Computed values

r2SCAN+U run on monoclinic MnV₃O₉ in C2/c finished: CBM effective mass = 16.00 m₀
r2SCAN run on cubic Cs₄(O₂)₆Cl in Im3̄ finished: CBM effective mass = 3.70 m₀